DFT results

Crystal; Case; Method; CBM depth below vacuum [eV]
Ta3N5; (001) film, about 10 Å thick, with Nb for the outermost Ta; DFT-PBE; 3.35